Computed values

Q: What does PBEsol give for K2BaCdP2 (space group Pmc21) (remark: with PBEsol standing in)?
A: The largest ¹¹³Cd shielding span is 420 ppm.